Simulation summary

- W(110) (clean surface), surface W atom (bonded to 10 W, and to Cl and Hf of the adsorbate; 0.1 Å above the adsorbate-free surface's top heavy atom; one of 3 alike) beside the adsorbed product of the step HfCl4 → HfCl3* + Cl*, coverage 0.88 per nm²: PBEsol ΔSCF on r2SCAN+rVV10 geometries (remark: its lab check passed, but had no case like this; the product may have lower forms) tungsten 4f7/2 electron binding energy below the Fermi level after calibration against a single experimental peak 31.27 eV, W 4f7/2 CLS relative to the substrate component -0.12 eV